We ran r2SCAN+D3(BJ) on Nb2ReS6 (Cm) and found that its Nb-site bond length averaged over the 6 nearest neighbours is 2.453 Å. We ran PBEsol on AgCO₃ (R-3c) and found that its DOS near EF (about ±0.2 eV) is 0.502 states/eV per atom. We ran r2SCAN on In2AgAu3Sn3 (P3m1) and found that its cell length a is 4.667 Å, its length of lattice vector c is 11.26 Å, its density ρ is 10.04 g/cm³ and its mean NN distance is 2.805 Å. When intermetallic LaLi₃Al₂ (P6/mmm) is calculated with HSE12s (remark: without LO-TO splitting), the highest phonon wavenumber at q = 0 (without LO–TO splitting) is 448 cm^-1. When intermetallic Mg₂Ag₃Cd₃ (P-6m2) is calculated with PBEsol, the formation energy per atom is -0.15 eV atom⁻¹. When MoS2 (P63mc) is calculated with BEEF-vdW, the formation energy per atom is -0.63 eV atom⁻¹. Measurements on MoS2 (hexagonal, P63/mmc) find a formation enthalpy of -275.7 kJ/mol (298 K). When C13H16Ru (P212121) (at 8 GPa) is calculated with rVV10, the me* is 3.99 m_0. When CsCl-type SrO (at a pressure of 10 GPa) is calculated with HSE06, the cell length a is 3.023 Å, the density ρ is 6.227 g/cm³, the mean NN distance is 2.618 Å, the smallest first-neighbour distance of strontium is 2.618 Å, the longest Sr bond length in the first coordination shell is 2.618 Å and the ΔV/V0 is -7.947 %. Measurements on SrO (cubic, Fm-3m) at ambient pressure find a density of 5.1 g/cm³ (298 K). We ran HSE06@PBE on MgHgBeS₃ (magnesium mercury beryllium sulfide) (P3m1) and found that its computed smallest valence-to-conduction band gap at the same k-point is 2.050 eV. When In₆TaVO₈ (indium tantalum vanadium oxide) (Pmm2) ((001) plane strained biaxially by +1.6%, remaining dimensions unchanged) is calculated with HSE06, the computed Eg is 2.09 eV. We ran r2SCAN+rVV10 on C₄HN₅ (P2₁/c) (biaxially strained by +1.6% in the (010) plane) and found that its computed smallest valence-to-conduction band gap at the same k-point is 4.255 eV. When BaInVF6 (P3m1) (spins 120° spiral) is calculated with LDA, the max. atomic spin moment ms is 1.798 Bohr magnetons and the relative energy (FM start = 0) is 6.631 meV per V atom. We ran HSE06 on ordered Pb₂CdTe₂.₅Se₀.₅ (C2/m) (biaxially strained by -2% in the (001) plane) and found that its computed Eg is 0.32 eV. When NaLiBa2Nb4O12 (I4/mmm) (at 9 GPa) is calculated with PBEsol, the DOS near EF (about ±0.4 eV) is 0.168 states/eV per atom. We ran HISS+SOC on YTi₂Ge₄ (yttrium titanium germanide) (Immm) (lattice fixed to that of YSc₂Ge₄) and found that its computed Eg is 0.00 eV. We ran r2SCAN on intermetallic Ni₃Au₂CuSn₂ (Pm) (uniaxially strained by +1.2% along [100]) and found that its cell length a is 5.475 Å, its b is 4.412 Å, its length of lattice vector c is 5.610 Å, its density ρ is 12.07 g/cm³, its mean NN distance is 2.619 Å and its smallest first-neighbour distance of copper is 2.605 Å. When Cd₃S₂Te (Immm) is calculated with HSE06, the computed Eg is 0.00 eV. We ran PET-OMat-S (machine-learned potential) on intermetallic Ta₅Cr₂ (R-3m) and found that its lowest optical phonon frequency at Γ (imaginary shown as negative) is 104.7 cm^-1. When zinc blende MgTe (at a pressure of 3 GPa) is calculated with GLLB-SC, the me* is 0.38 m_0. We ran r2SCAN-L on CrC (Cmcm) and found that its DOS near EF (about ±0.2 eV) is 0.591 states/eV per atom and its average Fermi velocity is 3.543 10⁵ m/s. We ran r2SCAN on Sc₅BiSe₄ (scandium bismuth selenide) (Immm) ((001) plane strained biaxially by +1%, remaining dimensions unchanged) and found that its mean NN distance is 2.754 Å, its smallest first-neighbour distance of bismuth is 2.828 Å and its longest Bi bond length in the first coordination shell is 2.953 Å. When Mn3FePd4 (P2/m) (-0.5% biaxial strain in the (001) plane) is calculated with PET-OMat-S (machine-learned potential), the energy relative to the unstrained structure is 0.561 meV atom⁻¹ and the ⟨σ∥⟩ (tension positive) is -1.233 GPa. When In₂PdHg₂Cl₈ (indium palladium mercury chloride) (C2/m) is calculated with r2SCAN+rVV10, the density ρ is 5.006 g/cm³, the mean NN distance is 2.447 Å, the cell length a is 11.28 Å, the b is 6.626 Å, the length of lattice vector c is 9.566 Å and the angle between the a and c axes of the conventional cell is 108.7 °. We ran PET-OMat-S (machine-learned potential) on intermetallic Pd₄NiCuGa₂ (P4/mmm) (remark: without LO-TO splitting) and found that its highest phonon wavenumber at q = 0 (without LO–TO splitting) is 223 cm^-1. We ran PET-OMAD-S (machine-learned potential) on B19 WIr (Pmma) (+2.4% uniaxial strain along [001], other dimensions held) and found that its energy relative to the unstrained structure is 14.08 meV atom⁻¹ and its uniaxial stress (+ tensile, − compressive) is 12.46 GPa. When Pt2Sn2MoWS12 (C2) is calculated with rev-vdW-DF2, the average volume per atom is 21.0 Å³ per atom. When Zr₃AlN (zirconium aluminum nitride) (Cmcm) (biaxially strained by -0.8% in the (010) plane) is calculated with HSE06, the computed Eg is 0.00 eV. We ran PBEsol on BeZrIrAl (F-43m) and found that its computed Eg is 0.51 eV. When VW4Ge3 (I4/mcm) is calculated with r2SCAN, the formation energy per atom is 0.06 eV atom⁻¹. When ordered Sc₀.₂₅Al₀.₇₅N (P-43m) is calculated with r2SCAN, the computed smallest valence-to-conduction band gap at the same k-point is 4.185 eV. We ran PBEsol on TlCuCdS₂ (thallium copper cadmium sulfide) (P2/c) and found that its Cu-site bond length averaged over the 2 nearest neighbours is 2.124 Å. We ran LDA on C₅H₁₂N₂S (P2₁/c) (at a pressure of 1 GPa) and found that its directionally averaged hole effective mass (harmonic mean) is 3.073 m_0.